Simulation summary

## InGaZnO4 with an amorphous structure, H atom (neighbours Zn at 1.66 Å (which has 4 O); nearest O at 1.96 and 2.36 Å) with the most spin in its sphere at interstitial H (charge 0; as H on metal; nearest metals Zn at 1.7 Å, Ga at 2.4 Å, In at 2.7 Å, Zn at 2.8 Å and Ga at 2.9 Å)
HSE06 on r²SCAN geometries results
remark: a learned potential made the glass; the structure isn't a minimum in HSE06; this form is never the stable one in HSE06
integrated s spin density within the atom's PAW sphere: 0.232 electrons